Simulation summary

Calculations on AlVO4 [Cmcm] with DFT (r2SCAN) yield a V/N of 10.8 Å³/atom.

With WC, we obtain for trigonal NaRhS2 [P-3m1] a computed Eg (direct) of 0.966 eV.

With hybrid DFT (HSE06), we obtain for SrSiN2 [I-42d] (on the lattice of SrGeN2) a lowest q = 0 optical phonon frequency ν_opt (minus sign if imaginary) of 98.49 cm^-1.

With hybrid DFT (HSE06), we obtain for tetragonal Cu2Se2Sr [I4/mmm] a crystal density of 6.054 g/cm^3, a mean nearest-neighbour distance of 2.672 Å, a lattice constant a of 3.940 Å, a lattice constant c of 13.17 Å and a mean Se-site bond distance (CN = 4) of 2.522 Å.

Calculations on cubic AlLiPtTi [F-43m] with PET-OMat-S (machine-learned potential) yield a formation energy per atom of -0.86 eV atom⁻¹.

Calculations on monoclinic Ag2Pb2S3 [C2/m] with MGGAC yield an effective mass of electrons of 0.33 m₀.

With MS-PBEl, we obtain for tetragonal AsInPd5 [P4/mmm] a formation energy per atom of -0.54 eV atom⁻¹.

With PET-OMAD-S (machine-learned potential), we obtain for HfTaW4 [Cmmm] a V/N of 16.7 Å³/atom.

With hybrid DFT (HSE06), we obtain for ScHfTaO6 [P42nm] a computed band gap of 5.11 eV.

With PET-OMat-S+D3(BJ) (machine-learned potential), we obtain for In4NSbPAs [Cm] (+0.75% uniaxial strain along [010]) a lowest q = 0 optical phonon frequency ν_opt (minus sign if imaginary) of 35.70 cm^-1.

With rev-vdW-DF2, we obtain for tetragonal Ca3GaN3 [P4/mmm] a V/N of 16.3 Å³/atom.

With PBEsol+D3, we obtain for tetragonal Ga2MgSe4 [P-42m] (remark: without LO-TO splitting) a highest optical phonon frequency at Γ of 323 cm^-1.